Computed values

barium gallium nitride (Ba$_{6}$GaN) in R$\bar{3}$, No. 148 by DFT (r2SCAN) => nearest neighbours (Ba–N) 2.79 Å, nearest neighbours (Ba–Ga) 3.42 Å
rubidium tin oxide (Rb$_{8}$SnO$_{6}$) in P6$_{3}$cm, No. 185 by r2SCAN+rVV10 => nearest neighbours (Sn–O) 1.97 Å, nearest neighbours (Rb–O) 2.75 Å
BaIrZnGa2 in P4/mmm by DFT (r2SCAN) => nearest neighbours (Ir–Ga) 2.41 Å, nearest neighbours (Ir–Zn) 2.46 Å, nearest neighbours (Ba–Zn) 3.40 Å
VCo4Ni2 in P1 by DFT (r2SCAN) => nearest neighbours (Co–Co) 2.41 Å, nearest neighbours (Co–Ni) 2.45 Å, nearest neighbours (V–Ni) 2.46 Å
C$_{28}$H$_{20}$CuN$_{6}$O$_{8}$S$_{2}$ in P$\bar{1}$, No. 2 by r2SCAN+rVV10 => nearest neighbours (N–H) 1.01 Å, nearest neighbours (C–H) 1.08 Å, nearest neighbours (O–N) 1.23 Å, nearest neighbours (C–O) 1.25 Å, nearest neighbours (C–N) 1.32 Å, nearest neighbours (C–C) 1.39 Å
Ca-Pt-Zn compound CaPtZn$_{11}$ in C2/m, No. 12 by DFT (r2SCAN) => nearest neighbours (Zn–Zn) 2.55 Å, nearest neighbours (Pt–Zn) 2.57 Å, nearest neighbours (Ca–Zn) 3.14 Å
ZnVO(PO$_{4}$) in C2/c, No. 15 by r2SCAN+U => nearest neighbours (P–O) 1.53 Å, nearest neighbours (Zn–O) 1.84 Å, nearest neighbours (V–O) 1.90 Å
Ca-Pt-Ag compound Ca$_{5}$Pt$_{4}$Ag in P4/mmm, No. 123 by DFT (r2SCAN) => nearest neighbours (Ca–Pt) 2.97 Å, nearest neighbours (Ca–Ag) 3.20 Å